1. Ni$_5$GaSe$_2$, neutral Se vacancy (VSe) in a sheet, 32 atoms per supercell: DFT-r2SCAN (remark: doubtful) electron work function 5.05 eV